Simulation summary

When a 2D sheet of triclinic GaAuBrI₃ (P1) (1-layer) is calculated with rev-vdW-DF2 (remark: doubtful), the CBM depth below vacuum is 4.13 eV. When a 2D sheet of monoclinic BiScSb₂Se₆ (Cm) (layer count 2) is calculated with SG4 (remark: doubtful), the valence band maximum below the vacuum level is 4.73 eV. We ran r2SCAN on a neutral Ca interstitial in Ca2Pt3InAl4 (P-4m2) (30-atom cell) and found that its maximum change in position of a host atom is 1.029 angstrom. We ran MACE-MPA-0 (machine-learned potential) on the point defect v_Nb (q = 0) (site 3 of 3) in rhombohedral Mo₄Nb₃ (R3m) (Mo-rich case, periodic cell with 28 atoms) and found that its formation enthalpy is 3.39 eV. When the point defect Sc_Hf in hexagonal TaHfB₄ (P6/mmm) (sublattice concentration 1/4) is calculated with AM05 (remark: doubtful: it includes the strain energy of another functional's geometry), the substitution energy E_sub is -0.30 eV. When the (100) surface of MoIr8 (I4/mmm) (12.2 Å film) is calculated with PBEsol, the surface energy σ is 3.44 J/m². We ran GAM on the point defect Ti_Sc in tetragonal Sc₂Ba₂O₅ (P4/mmm) (sublattice concentration 1/8) (remark: doubtful) and found that its total spin magnetic moment of the cell is 0.185 μB and its largest single-site spin moment (m_max) is 0.011 μB. We ran HSE06 on the point defect v_Zn (q = 0) in K2NiF4-type potassium tetrafluorozincate (35 atoms per supercell) and found that its calculated largest gap near EF is 6.524 eV, its calculated electronic gap between occupied and empty levels is 0.000 eV, its total spin magnetic moment of the cell is 2 μB and its largest single-site spin moment (m_max) is 0.162 μB.